Calculated properties

Formula	Space group	Case	Functional	Remark	Phononic thermal conductivity kph at 200 K [W/(m·K)]	Phononic thermal conductivity kph at 400 K [W/(m·K)]	Phononic thermal conductivity kph at 600 K [W/(m·K)]
rhombohedral indium gallium zinc oxide	R3m, #160	tin incorporated on the zinc sublattice (SnZn), ordered model, charge +2, no free-carrier scattering, 1e20 defects/cm³, averaged over directions	HSE06 (partly with r2SCAN force constants) + T-matrix and Boltzmann transport	the same calculation in r2SCAN missed its lab check on dopants that give free carriers; the defect's scattering is probably a little low; the real, disordered material conducts heat much less well	36.0	16.0	10.3
3C-silicon carbide	-	erbium incorporated on the silicon sublattice (ErSi), charge -1, no free-carrier scattering, 1e20 defects/cm³	r2SCAN + T-matrix and Boltzmann transport	this method missed its lab check on dopants that give free carriers; the defect's scattering is probably a little low	202	143	109
cubic carbon	Fd-3m, #227	substitutional iron (FeC), neutral, 1e20 defects/cm³	r2SCAN + T-matrix and Boltzmann transport	this method missed its lab check	1080	534	450
wurtzite aluminum nitride	P6₃mc, #186	vacancy on the N sublattice, charge +1, no free-carrier scattering, 1e20 defects/cm³, averaged over directions	HSE06 (partly with r2SCAN force constants) + T-matrix and Boltzmann transport	the same calculation in r2SCAN missed its lab check on dopants that give free carriers; the defect's scattering is probably a little low; a lower structure may have been missed; this charge state may not be the stable one	294	137	92.9
alpha-aluminum oxide	R-3c, #167	germanium incorporated on the aluminum sublattice (GeAl), charge +1, no free-carrier scattering, 1e20 defects/cm³, averaged over directions	PBEsol (partly with r2SCAN force constants) + T-matrix and Boltzmann transport	the same calculation in r2SCAN missed its lab check on dopants that give free carriers; the defect's scattering is probably a little low	55.5	22.8	14.9
β-Ga2O3	C2/m	vacancy on O's site, fourfold O site, charge +2, no free-carrier scattering, 1e20 defects/cm³, averaged over directions	r2SCAN + T-matrix and Boltzmann transport	this method missed its lab check on dopants that give free carriers; the defect's scattering is probably a little low; a lower structure may have been missed; this charge state may not be the stable one	23.0	11.5	7.78
zinc-blende indium phosphide	-	copper interstitial defect (Cuᵢ), charge +1, no free-carrier scattering, 1e20 defects/cm³	PBEsol (partly with r2SCAN force constants) + T-matrix and Boltzmann transport	the same calculation in r2SCAN missed its lab check on dopants that give free carriers; the defect's scattering is probably a little low; rough, as an atom is too loosely held to be harmonic	29.2	16.8	11.6
wurtzite gallium nitride	-	barium incorporated on the gallium sublattice (BaGa), charge -1, no free-carrier scattering, 1e20 defects/cm³, averaged over directions	r2SCAN + T-matrix and Boltzmann transport	this method missed its lab check on dopants that give free carriers; the defect's scattering is probably a little low	107	66.8	51.1